LAK predicts that ReAuO4 [#88] has an orientationally averaged effective hole mass (harmonic average) of 1.687 m_e.

PBEsol gives PbCdNiFe [#99] a formation energy from the elements of 0.38 eV atom⁻¹.